Simulation summary

Within vdW-DF-C09, Ba2ZnO3 (space group P-3m1) is found to have a ΔHf of -2.25 eV/atom. CoReS4 (space group Cmmm) was studied in r²SCAN (remark: doubtful), where its ΔHf equals -0.26 eV/atom.